Computed values

With r²SCAN+U, we obtain for Tutton's salt Cs2Mn(SO4)2·6H2O an other spins edge below the valence band top of 1.28 eV and an other spins edge above the conduction band bottom of 0.14 eV.
With r²SCAN+rVV10, we obtain for C30H16Cl2CuN4O4 (P-1, no. 2) an other spins edge below the valence band top of 0.30 eV and an other spins edge above the conduction band bottom of 0.01 eV.
Calculations on Ba2VS3F2 (Pnma, no. 62) with r²SCAN yield an other spins edge below the valence band top of 1.19 eV and an other spins edge above the conduction band bottom of 0.66 eV.
With r²SCAN+U, we obtain for Ag2MnAuCl8 (P-1) an other spins edge below the valence band top of 0.10 eV and an other spins edge above the conduction band bottom of 0.32 eV.
Calculations on CuRe2(NH3)4O8 (P-1) with r²SCAN+U+rVV10 yield an other spins edge below the valence band top of 0.99 eV and an other spins edge above the conduction band bottom of 0.52 eV.
Calculations on CaFeSnF6 (P42nm, no. 102) with r²SCAN+U yield an other spins edge below the valence band top of 0.84 eV and an other spins edge above the conduction band bottom of 0.02 eV.
With r²SCAN+rVV10, we obtain for Ba2Cu2USe5 (C2/m, no. 12) an other spins edge below the valence band top of 0.30 eV and an other spins edge above the conduction band bottom of 0.46 eV.
With r²SCAN+U, we obtain for PbUF6 (Fm-3m, no. 225) an other spins edge below the valence band top of 2.33 eV and an other spins edge above the conduction band bottom of 0.70 eV.
Calculations on Ni2CoV3(PO4)6 (P1, no. 1) with r²SCAN+U yield an other spins edge below the valence band top of 0.59 eV and an other spins edge above the conduction band bottom of 0.00 eV.
Calculations on Cr2PaSbO8 (I-4m2, no. 119) with r²SCAN+U yield an other spins edge below the valence band top of 0.75 eV and an other spins edge above the conduction band bottom of 0.87 eV.
With r²SCAN+U+rVV10, we obtain for KNiAsCl6 (P312, no. 149) an other spins edge below the valence band top of 0.07 eV and an other spins edge above the conduction band bottom of 0.82 eV.
With r²SCAN+U, we obtain for Cs2UBr5F (Cm, no. 8) an other spins edge below the valence band top of 1.08 eV and an other spins edge above the conduction band bottom of 0.86 eV.